Simulation summary

| crystal | space group | system | experimental value | method | remark | result |
|---|---|---|---|---|---|---|
| Hf2Ti3O10 | R-3m | at 10 GPa | - | PBE | - | lattice parameter a 3.475 Å; c-axis length 41.47 Å; ρ 7.590 g cm⁻³; mean nearest-neighbour (NN) spacing 2.053 Å; shortest center-to-vertex distance in the Ti coordination polyhedron 1.984 Å; maximum first-shell bond length around titanium 2.104 Å |
| NbMoS2Se2 | P3m1 | -1.6% biaxial strain in the (0001) plane | - | PBE+D3(BJ) | - | lattice parameter a 3.234 Å; c-axis length 12.38 Å; ρ 6.087 g cm⁻³; mean nearest-neighbour (NN) spacing 2.465 Å; shortest center-to-vertex distance in the Se coordination polyhedron 2.529 Å; maximum first-shell bond length around selenium 2.575 Å |
| rhombohedral PbSiCSn | R3m | - | - | r²SCAN+rVV10 | - | lattice parameter a 3.176 Å; c-axis length 27.31 Å; ρ 7.640 g cm⁻³; mean nearest-neighbour (NN) spacing 2.229 Å |
| trigonal In₃Sc₂YN₆ | P3m1 | +2% biaxial strain in the (0001) plane | - | PBEsol | - | lattice parameter a 3.361 Å; c-axis length 15.62 Å; ρ 6.597 g cm⁻³; mean nearest-neighbour (NN) spacing 2.327 Å; shortest center-to-vertex distance in the Sc coordination polyhedron 2.280 Å; maximum first-shell bond length around scandium 2.315 Å |
| Ga2CS | P3m1 | - | - | PBEsol | doubtful | lattice parameter a 3.499 Å; mean nearest-neighbour (NN) spacing 2.087 Å; shortest center-to-vertex distance in the Ga coordination polyhedron 1.973 Å; maximum first-shell bond length around gallium 2.051 Å |
| monoclinic GeSi₂N₄ | Pm | - | - | PBE | - | lattice parameter a 7.790 Å; cell length b 2.987 Å; c-axis length 7.819 Å; ρ 3.883 g cm⁻³; mean nearest-neighbour (NN) spacing 1.758 Å; lattice angle β of the conventional cell 119.7 deg |
| wurtzite CdS | P63mc | - | a = 4.135, c = 6.749 Å (wurtzite, from (10-10) surface unit mesh, LEED intensity analysis), density = 4.82 g/cm³ (greenockite, hexagonal) | PBEsol | - | lattice parameter a 4.124 Å; c-axis length 6.710 Å; ρ 4.855 g cm⁻³; mean nearest-neighbour (NN) spacing 2.521 Å; min. NN distance for Cd 2.521 Å |
| Ga3AsSb2 | Imm2 | +1.6% biaxial strain in the (001) plane | - | PBEsol | - | lattice parameter a 4.299 Å; cell length b 12.87 Å; c-axis length 5.867 Å; ρ 5.397 g cm⁻³; mean nearest-neighbour (NN) spacing 2.543 Å; shortest center-to-vertex distance in the As coordination polyhedron 2.481 Å |